Computed values

crystal, symmetry, case, theory, remark, result
Si2CN4, Aea2, Ba on C's site, DD-RSH-CAM, this charge state isn't settled, "distance from the Ba atom to its nearest neighbour, N (charge +4) 2.79 Å; displacement of the Ba atom from the lattice site (charge +4) 2.11 Å; distance from the Ba atom to its nearest neighbour, N (charge +3) 2.71 Å; displacement of the Ba atom from the lattice site (charge +3) 2.12 Å; distance from the Ba atom to its nearest neighbour, N (charge +2) 2.70 Å; displacement of the Ba atom from the lattice site (charge +2) 2.30 Å"
Al7BN8, Cm, "barium-for-boron substitution, chemically ordered alloy", DD-RSH-CAM, this charge state isn't settled, "distance from the Ba atom to its nearest neighbour, N (charge +3) 2.47 Å; displacement of the Ba atom from the lattice site (charge +3) 0.85 Å; distance from the Ba atom to its nearest neighbour, N (charge +2) 2.41 Å; displacement of the Ba atom from the lattice site (charge +2) 0.08 Å; distance from the Ba atom to its nearest neighbour, N (charge +1) 2.40 Å; displacement of the Ba atom from the lattice site (charge +1) 0.15 Å"